r2SCAN predicts that Ru2PbS6 (P-31m, No. 162) (external pressure of 6 GPa) has a mean atomic volume of 17.8 Å^3/atom. PBEsol gives Cs2HI (P4/mbm, No. 127) ((001) plane strained biaxially by +1%, remaining dimensions unchanged) a directionally averaged hole effective mass (harmonic mean) of 2.923 m_0, an E_strained − E_unstrained of 0.494 meV atom⁻¹ and a mean in-plane stress σ_∥ (positive = tensile) of 0.235 GPa. HSE06 gives VW5N6 (P3m1, No. 156) a mean density of states in a window of roughly ±0.4 eV centred on E_F of 0.550 states/eV per atom. WC predicts that InKCl3 (R3, No. 146) has an average electron effective mass of 0.53 m_0.